First-principles data

r2SCAN+rVV10 run on Ta2CsO5F in Imma finished: net moment = 0.00 μB per atom
DFT-r2SCAN run on AlCaKF6 in P312 finished: net moment = 0.00 μB per atom
DFT-r2SCAN run on SrLi10Ge6O18 in P1 finished: net moment = 0.00 μB per atom
DFT-r2SCAN run on PbPdHo in P-62m (remark: 4f moments left out) finished: net moment = 0.00 μB per atom
r2SCAN+rVV10 run on SnCaSb2Br4 in P21/m finished: net moment = 0.00 μB per atom
DFT-r2SCAN run on K2Pd5Se6 in P-3m1 finished: net moment = 0.00 μB per atom
DFT-HSE06 run on Rb2Ge2O3 in R-3m finished: net moment = 0.00 μB per atom
r2SCAN+rVV10 run on PtCs3Ge4 in P42/mcm finished: net moment = 0.00 μB per atom
r2SCAN+rVV10 run on ThAsSe in P4/nmm finished: net moment = 0.00 μB per atom
DFT-PBEsol run on Sn2Pd2Ba in P4/nmm finished: net moment = 0.00 μB per atom
r2SCAN+rVV10 run on Zr2B2Se in P63/mmc finished: net moment = 0.00 μB per atom
r2SCAN+rVV10 run on RhOCl in Pmmn finished: net moment = 0.00 μB per atom